DFT results

* struvite-type RbMgAsO4·6H2O: HSE06+D3 volume 9.7 Å³ per atom
* Ca3MgIn2 (Cmmm, #65): DFT (r2SCAN) volume 29.0 Å³ per atom
* Ca8Mn15SnSb16 (Cm, #8): r2SCAN+rVV10 formation energy -0.58 eV per atom
* HfZr4N5 (I4/m): DFT (r2SCAN) density 8.52 g/cm³, energy above competing phases 30 meV/atom, cohesive energy 7.24 eV/atom, states at Fermi level 0.31 per eV per atom
* Mg7Pt2Au2 (I4/mmm, #139), (112) facet: DFT (r2SCAN) work function 3.96 eV
* ordered GeTe0.25Se0.75 (Pmn21, #31), Sn(Te): the study of a defect (r2SCAN+rVV10, against HSE06's band edges) defect's formation energy in mid-gap, under the growth that favours it 1.47 eV, defect's formation energy in mid-gap on its cheapest site, under the growth that favours it 1.47 eV
* TiRuGe (Ima2, #46): DFT (r2SCAN) formation energy -0.72 eV per atom
* Cu3Nb2O8 (P-1, #2): r2SCAN+rVV10 magnetic moment 0.00 μB per atom
* Cu7InCr8O32 (P-1, #2): r2SCANh volume 12.3 Å³ per atom
* PrCoSb2 (P4/nmm): DFT (r2SCAN) density 7.64 g/cm³, energy above competing phases 88 meV/atom, states at Fermi level 0.39 per eV per atom
* Ca2GaAlO5 (Ima2): DFT (r2SCAN) formation energy -2.96 eV per atom
* LaIn17Al6O36 (P1, #1): hybrid DFT (HSE06) calculated band gap with spin-orbit coupling 3.37 eV